{"formula": "a-InGaZnO4 functionalized with OH at 6.9 groups/nm²", "case": "surface O atom (bonded to Zn and Ga, and to Ta of the adsorbate; 0.2 Å below the adsorbate-free surface's top heavy atom) beside reacted Ta(NMe2)5 (turned into C10H31N5Ta (with H from the slab, on Ga and O)), coverage 0.86 per nm²", "xc": "HSE06 ΔSCF on r2SCAN+rVV10 geometries", "remark": "its lab check passed, but had no case like this; one small patch, and a learned potential made the glass; the surface is metastable, as it has a lower form; other products may be lower", "BE(O 1s) relative to E_vac of the surface prior to adsorption (single-line experimental calibration) [eV]": 534.86, "ΔBE(O 1s) vs. the substrate peak [eV]": 0.32}
{"formula": "hydroxylated α-Al2O3(0001) termination with 15.3 μ-OH/nm²", "case": "surface O atom (bonded to 2 Al, and to Ga of the adsorbate; accepting an H bond from O; level with the adsorbate-free surface's top heavy atom) beside the adsorbed product of the step O-H* + GaEt3 → O-GaEt2* + C2H6, coverage 0.73 per nm²", "xc": "HSE06 ΔSCF on r2SCAN+rVV10 geometries", "remark": "its lab check passed, but had no case like this; the product may have lower forms", "BE(O 1s) relative to E_vac of the surface prior to adsorption (single-line experimental calibration) [eV]": 533.56, "ΔBE(O 1s) vs. the substrate peak [eV]": -0.60}
{"formula": "hydroxylated (-111) surface of monoclinic HfO2 with 2.3 terminal and 2.3 bridging OH groups per nm²", "case": "surface O atom (bonded to 3 Hf, and to Hf of the adsorbate; 1.2 Å below the adsorbate-free surface's top heavy atom) beside reacted HfCl4 (split into Cl3Hf (on Hf and O) and Cl (on Hf)), coverage 0.76 per nm²", "xc": "PBEsol ΔSCF on r2SCAN+rVV10 geometries", "remark": "its lab check passed, but had no case like this; other products may be lower", "BE(O 1s) relative to E_vac of the surface prior to adsorption (single-line experimental calibration) [eV]": 535.18, "ΔBE(O 1s) vs. the substrate peak [eV]": -0.17}
{"formula": "α-cristobalite SiO2(101) with 4.9 single silanols per nm²", "case": "surface O atom (bonded to H and Si, and to Hf of the adsorbate; level with the adsorbate-free surface's top heavy atom) beside the adsorbed product of the step O-HfBr3* + H2O → O-HfBr2(OH)* + HBr (earlier: HfBr4 binds at O-H and loses Br as HBr), coverage 0.61 per nm²", "xc": "HSE06 ΔSCF on r2SCAN+rVV10 geometries", "remark": "its lab check passed, but had no case like this; the product may have lower forms", "BE(O 1s) relative to E_vac of the surface prior to adsorption (single-line experimental calibration) [eV]": 539.18, "ΔBE(O 1s) vs. the substrate peak [eV]": 1.23}
{"formula": "bare m-ZrO2(-111) surface", "case": "surface O atom (bonded to H and 2 Zr; 0.1 Å above the adsorbate-free surface's top heavy atom) beside reacted HCOOH (split into CHO2 (on Zr) and H (on O)), coverage 0.75 per nm²", "xc": "r2SCAN ΔSCF on r2SCAN+rVV10 geometries", "remark": "its lab check passed, but had no case like this; other products may be lower", "BE(O 1s) relative to E_vac of the surface prior to adsorption (single-line experimental calibration) [eV]": 536.72, "ΔBE(O 1s) vs. the substrate peak [eV]": 1.58, "initial-state contribution to the O 1s core-level shift relative to the substrate peak [eV]": 0.41, "O 1s core-level shift from the substrate line (final-state part only) [eV]": 1.17}
{"formula": "bare CoSi2(111), ending in a Si-Co-Si trilayer", "case": "O atom (in CO; bonded to C) of reacted W(CO)6 (split into C5O5W (on Co and Si) and CO (on Co)), coverage 0.91 per nm²", "xc": "RPBE ΔSCF on r2SCAN+rVV10 geometries", "remark": "its lab check passed, but had no case like this; other products may be lower", "O 1s binding energy (referenced to the Fermi level, calibrated to one measured line) [eV]": 531.90}
{"formula": "amorphous Ta2O5 with 4.7 OH per nm²", "case": "surface O atom (bonded to 2 Ta, and to Ti of the adsorbate; 2.6 Å below the adsorbate-free surface's top heavy atom) beside the adsorbed product of the step O-H* + Ti(NMe2)4 → O-Ti(NMe2)3* + HNMe2, coverage 0.79 per nm²", "xc": "PBEsol ΔSCF on r2SCAN+rVV10 geometries", "remark": "its lab check passed, but had no case like this; one small patch, and a learned potential made the glass; the surface is metastable, as it has a lower form; the product may have lower forms", "BE(O 1s) relative to E_vac of the surface prior to adsorption (single-line experimental calibration) [eV]": 535.40, "ΔBE(O 1s) vs. the substrate peak [eV]": 0.06}
{"formula": "monoclinic HfO2(001) between TaN(001) electrodes", "case": "O atom (bonded to 3 Hf at 2.00 to 2.12 Å; 3.4 Å into the monoclinic HfO2(001) from the electrode's outer plane) in a stack", "xc": "LAK ΔSCF on r2SCAN geometries", "remark": "atoms' shifts narrowly missed their lab check; one small model of the interface; the stack has a lower, rebuilt form; the oxide's binding energies are probably too high", "O 1s binding energy relative to the Fermi level, calibrated to one measured line [eV]": 531.28}
{"formula": "hydroxylated MgO(111) (13.1 bridging OH/nm²)", "case": "O atom (in ClMoO2; bonded to Mo; accepting an H bond from O; one of 2 alike) of the adsorbed product of the step O-H* + MoO2Cl2 → O-MoO2Cl* + HCl, coverage 1.09 per nm²", "xc": "r2SCAN ΔSCF on r2SCAN+rVV10 geometries", "remark": "its lab check passed, but had no case like this; the product may have lower forms; less sure, as electrons probably drifted into a level that the hole pulls down", "BE(O 1s) relative to E_vac of the surface prior to adsorption (single-line experimental calibration) [eV]": 533.29, "ΔBE(O 1s) vs. the substrate peak [eV]": 1.06, "O 1s core-level shift from the substrate line (final-state part only) [eV]": -0.99}
{"formula": "clean (100) surface of copper", "case": "O atom (in ClMoO2; bonded to Mo, and to Cu of the surface) of reacted MoO2Cl2 (split into ClMoO2 (on Cu) and Cl (on Cu)), coverage 0.99 per nm²", "xc": "r2SCAN ΔSCF on r2SCAN+rVV10 geometries", "remark": "its lab check passed, but had no case like this; other products may be lower", "O 1s binding energy (referenced to the Fermi level, calibrated to one measured line) [eV]": 530.23}
{"formula": "(2×1)-reconstructed Si(100) surface with one Si–OH and one Si–H per dimer, all Si–OH on the same side of the row", "case": "O atom (in C2H4O2; bonded to C, and to Si of the surface) of reacted acetic acid (inserted into a surface Si-Si bond), coverage 0.85 per nm²", "xc": "r2SCAN ΔSCF on r2SCAN+rVV10 geometries", "remark": "other products may be lower", "BE(O 1s) relative to E_vac of the surface prior to adsorption (single-line experimental calibration) [eV]": 536.19}
{"formula": "(2×1)-reconstructed Si0.5Ge0.5(100) with each dimer atom capped by a single H", "case": "O atom (in C5H3F6O2; bonded to C, and to Si of the surface; accepting an H bond from O) of reacted hexafluoroacetylacetone (enol) (turned into C5H3F6O2 (with H from the slab, on Si)), coverage 0.82 per nm²", "xc": "HSE06 ΔSCF on r2SCAN+rVV10 geometries", "remark": "its lab check passed, but had no case like this; one random arrangement of the alloy; other products may be lower", "BE(O 1s) relative to E_vac of the surface prior to adsorption (single-line experimental calibration) [eV]": 536.98}